Calculated properties

nickel thermal ALD on the Ni(111) surface by alternating Ni(CO)₄ and CH₃CH₂OH pulses (doses: 10 Pa for 2 s then 100 Pa for 10 s, with 5 s purges) was studied in a mean-field microkinetic model on RPBE//rev-vdW-DF2 (worse than guessing on published processes) (remark: this model missed its lab check; the model has no sink for the precursor's carbon, so any that stays limits growth; unlimited, CVD-like growth from an endless supply of gas), where its net Ni atom uptake per ALD cycle at 100 °C equals 740 atoms/nm² and its net Ni atom uptake per ALD cycle at 200 °C equals 80000 atoms/nm². Within DD-PBE0 on HSE06 geometries, Li on Ga's site next to S on N's site in wurtzite GaN (P63mc) (charge 0, spin 1/2, about Cs symmetry, nucleus: S with 3 Ga at 2.23 to 2.25 Å and 1 Li at 2.25 Å, part of the defect, 3.19 Å from the atom with the most spin) (remark: the isotropic part lacks core polarization) is found to have an A_iso(³³S) of 10.2 MHz and a dipolar part T of the ³³S hyperfine tensor (A∥ = A_iso + 2T) of 3.75 MHz. The 18 O atoms (those within 4 Å of the defect) at an O vacancy with one H 2.9 Å away (charge -1; as H on metal; the missing O was bonded to 2 In, 1 Ga and 1 Zn; the metals nearest to the vacant site are Ga at 1.4 Å, In at 2.0 Å, In at 2.2 Å, Zn at 2.4 Å and Ga at 3.2 Å) in amorphous multicomponent oxide with In, Ga and Zn cations in a mole ratio of 3:1:1 was studied in DFT-r2SCAN (remark: not checked against measurements; a learned potential made the glass; the structure isn't a minimum in HSE06; it may ionize in a larger cell; metals trap two of the electrons, and in HSE06 such forms are almost never as stable as charge +1; without the cell's charged background, about 0.2 eV higher per unit of positive charge), where its initial-state contribution to the mean oxygen 1s binding-energy shift from the same atoms in the absence of the defect equals -0.10 eV. One impact of a neutral 15 eV Ar atom on bare amorphous InGaZnO4 (incident along the normal, aimed at a point 0.1 Å from the highest In atom, on a line that passes 1.69 Å from O at the top and 0.10 Å from In 1.2 Å below the top, slab at 0 K) was studied in r2SCAN molecular dynamics (remark: not checked against measurements; one trajectory, not a mean; a learned potential made the glass), where its exit energy of the reflected Ar equals 5.58 eV, its Ar energy retention on reflection equals 37.2 %, its outgoing angle of the reflected argon atom with respect to the surface normal equals 37 degrees and its scattering angle of reflected Ar relative to the incident direction equals 143 degrees.